Simulation summary

Q: What does r²SCAN give for orthorhombic Ba3MgO4 (Pmmm) (remark: doubtful)?
A: The electron effective mass m* is 0.57 m0.

Q: What does GGA-PBEsol give for tetragonal Cs2SnCl3Br (I4mm)?
A: The electron effective mass m* is 0.24 m0.

Q: What does GGA-PBEsol give for monoclinic LuGaNb2O8 (Cm)?
A: The electron effective mass m* is 1.27 m0.

Task: estimate the r²SCAN result for monoclinic BaAg2SiTeS2Se (Cm).
Answer: electron effective mass m* 0.21 m0

Q: What does r²SCAN give for MgZn4Se5 (I-4m2)?
A: The electron effective mass m* is 0.14 m0.

Task: estimate the DFT-LDA result for rhombohedral NaSrSCl (R3m).
Answer: electron effective mass m* 0.34 m0

Task: estimate the AM05 result for monoclinic Mg2CdZnSeS3 (Pm).
Answer: electron effective mass m* 0.19 m0

Q: What does TASK give for CaZrH6 (Fm-3m)?
A: The electron effective mass m* is 1.67 m0.

Q: What does r²SCAN+D3(BJ)-ATM give for rhombohedral LuCdPO (R-3m)?
A: The electron effective mass m* is 0.30 m0.

Q: What does GGA-PBEsol give for rhombohedral ordered Mg0.5Hg0.5O (R-3m) (remark: doubtful)?
A: The electron effective mass m* is 0.42 m0.

Q: What does r²SCAN+rVV10 give for KNaLiAsS4 (I-4)?
A: The electron effective mass m* is 0.80 m0.

Task: estimate the r²SCAN result for triclinic ZnCdSn2P3Sb (P1).
Answer: electron effective mass m* 0.06 m0

Task: estimate the r²SCAN+D3(BJ) result for orthorhombic CaCdSn2O6 (Imm2).
Answer: electron effective mass m* 0.27 m0

Q: What does r²SCAN give for monoclinic CsAuS3 (C2/c) (remark: doubtful)?
A: The electron effective mass m* is 1.01 m0.

Task: estimate the rev-vdW-DF2 result for cubic CsCaIrH6 (F-43m).
Answer: electron effective mass m* 0.95 m0

Task: estimate the DFT-LDA result for cubic TiRuAl2 (F-43m).
Answer: electron effective mass m* 0.42 m0

Q: What does r²SCAN give for trigonal YAlP2 (P3m1)?
A: The electron effective mass m* is 0.57 m0.

Task: estimate the DFT-LDA result for Ba2CN2Cl2 (C2/m).
Answer: electron effective mass m* 0.45 m0

Q: What does r²SCAN give for rhombohedral LiCa2AgF6 (R3)?
A: The electron effective mass m* is 0.66 m0.

Task: estimate the N12 result for monoclinic RbIBr (C2/m).
Answer: electron effective mass m* 0.78 m0

Task: estimate the SG4 result for tetragonal CsCuC2 (P4/mmm).
Answer: electron effective mass m* 0.45 m0

Task: estimate the r²SCAN result for tetragonal MgHgSi2Sb4 (I-4).
Answer: electron effective mass m* 0.06 m0

Task: estimate the HSE result for monoclinic Fr2K2Br3Cl (Pm).
Answer: electron effective mass m* 0.37 m0

Q: What does r²SCAN give for monoclinic TlMgAlI2Br4 (C2)?
A: The electron effective mass m* is 0.73 m0.

Task: estimate the r²SCAN result for rhombohedral Cd3Mg2S4Te (R3m).
Answer: electron effective mass m* 0.19 m0

Task: estimate the r²SCAN result for orthorhombic Zn3Se2Te (C222).
Answer: electron effective mass m* 0.09 m0

Q: What does HSE give for cubic NaLiSe (F-43m)?
A: The electron effective mass m* is 0.27 m0.

Task: estimate the MS1 result for monoclinic CaNbSbO6 (Cm) (remark: doubtful).
Answer: electron effective mass m* 0.73 m0

Q: What does r²SCAN give for cubic Au3N (Pm-3m)?
A: The electron effective mass m* is 0.33 m0.

Task: estimate the GGA-PBEsol result for tetragonal NaBaSb (P4/nmm).
Answer: electron effective mass m* 0.25 m0

Task: estimate the BLYP result for triclinic TlGaCl3F3 (P1).
Answer: electron effective mass m* 0.72 m0

Task: estimate the HSE result for trigonal NaInS2 (P3m1).
Answer: electron effective mass m* 0.22 m0